rutile TiO2 (P4_2/mnm), +1% equibiaxial strain in (001), other strain components zero by DFT-PBEsol -> mean distance to the closest neighbouring atom 1.949 Å, shortest O–neighbor distance in the first coordination shell 1.949 Å, longest O bond length in the first coordination shell 2.002 Å
L12 Ni3Mn by DFT-r2SCAN -> elastic stiffness coefficient c12 150.4 GPa, elastic stiffness coefficient c44 141.4 GPa, maximum local spin moment 3.618 Bohr magnetons, VRH Poisson's ratio 0.280, v_L (polycrystal) 6.053 km/s, aggregate shear-wave velocity V_S 3.345 km/s [measured: ordered moment 3.18 μB (powder, for Mn, ordered, W = 0.905, neutron diffraction)]